{"compound": "MnPt₄Ni₅", "space_group": "P4/m", "method": "PBEsol+DMFT", "maximum long-time d-shell magnetic moment in the paramagnetic phase [Bohr magnetons]": 3.748, "maximum short-time (τ = 0) d-shell moment [Bohr magnetons]": 3.877}
{"compound": "MgNi2AsO6", "space_group": "R3", "method": "PBEsol+DMFT", "maximum long-time d-shell magnetic moment in the paramagnetic phase [Bohr magnetons]": 1.691, "maximum short-time (τ = 0) d-shell moment [Bohr magnetons]": 1.821}
{"compound": "Pd₃S₂", "space_group": "R32", "method": "PBEsol+DMFT", "maximum long-time d-shell magnetic moment in the paramagnetic phase [Bohr magnetons]": 0.022, "maximum short-time (τ = 0) d-shell moment [Bohr magnetons]": 0.861, "ratio of the quasiparticle effective mass to the band mass": 1.096}
{"compound": "Cd11RuTe12", "space_group": "C2", "method": "PBEsol+DMFT", "maximum long-time d-shell magnetic moment in the paramagnetic phase [Bohr magnetons]": 1.668, "maximum short-time (τ = 0) d-shell moment [Bohr magnetons]": 2.006}